We ran LDA on ZnPt2ScSr in I-4m2 and found that its density of electronic states g(E) within roughly 0.4 eV on either side of the Fermi level is 0.541 states/eV per atom. When manganese-site tin in NiMnCa3O6 in R-3c (substitution level 1/4) is calculated with DD-PBE0 (remark: not the ground state), the calculated largest energy gap near the Fermi level is 3.800 eV, the calculated HOMO-LUMO energy gap ΔEHL is 3.800 eV, the cell spin magnetic moment is 17 μ_B and the largest on-site spin moment is 2.635 μ_B. When NiPd2Co4 in R3m is calculated with LDA, the density of electronic states g(E) within roughly 0.2 eV on either side of the Fermi level is 1.207 states/eV per atom, the near-EF spin polarization is -67.45 % and the largest on-site spin moment is 1.748 μ_B. When neutral antisite iridium on the nickel sublattice in Ni2Ir3La in P6/mmm (periodic cell with 36 atoms) is calculated with r²SCAN, the mean outward NN displacement Δr around the defect is 0.048 Å and the largest host-atom relaxation distance is 0.057 Å. We ran r2SCAN+SOC on the (100) face of InAgAu2 in I-4m2 (t_film = 10.2 Å) (remark: doubtful) and found that its density of electronic states g(E) within roughly 0.2 eV on either side of the Fermi level is 0.292 states/eV per atom. We ran PBEsol on molybdenum-site rhenium (12-fold site) in Al8Mo3 in C2/m (substitution level 1/9) and found that its density of electronic states g(E) within roughly 0.4 eV on either side of the Fermi level is 0.249 states/eV per atom. We ran PET-OMat-S (machine-learned potential) on Pd2Pt2SiGe in P4mm and found that its volume is 16 A^3/atom. We ran PBEsol on InAg2BaSe4 in I-42m and found that its density of electronic states g(E) within roughly 0.2 eV on either side of the Fermi level is 0.310 states/eV per atom, its arithmetic mean of the Voigt and Reuss shear moduli is 17.59 GPa, its polycrystalline Young's modulus (Hill) is 46.95 GPa, its stiffness matrix element C11 is 95.19 GPa, its stiffness matrix element C12 is 63.09 GPa and its stiffness matrix element C13 is 26.14 GPa. We ran r²SCAN on a slab model of the (110) surface of AuPdCa2 (≈10 Å thick, Ca → Mg substitution at the outermost Ca sites) (remark: doubtful) and found that its density of electronic states g(E) within roughly 0.2 eV on either side of the Fermi level is 0.388 states/eV per atom. When Pd3Mg2As2 in C2/m is calculated with HSE06, the calculated electronic band gap is 0.0 eV. When a neutral vacancy on the gold sublattice in Au2YMg in P4/mmm (periodic cell with 32 atoms) is calculated with WC, the density of electronic states g(E) within roughly 0.4 eV on either side of the Fermi level is 0.538 states/eV per atom. When the (100) surface of TiCoGeSi in Pmn21 (7.6 Å film) is calculated with r2SCAN+rVV10, the calculated electronic band gap is 0.0 eV. We ran HSEsol on the (11-20) face of V2CGe in P6_3/mmc (t_film = 4.5 Å) (remark: doubtful: it includes the strain energy of another functional's geometry) and found that its surface energy σ is 2.8 J/m^2. We ran PBEsol on zinc-site carbon in wurtzite ZnSe in P6_3mc (substitution level 1/18) and found that its substitutional energy is 6.1 eV. We ran PBEsol on Cu2SiTe3 in Cm and found that its density of electronic states g(E) within roughly 0.4 eV on either side of the Fermi level is 0.196 states/eV per atom. When In2Mg in I4/mmm is calculated with PBEsol, the density of electronic states g(E) within roughly 0.4 eV on either side of the Fermi level is 0.432 states/eV per atom.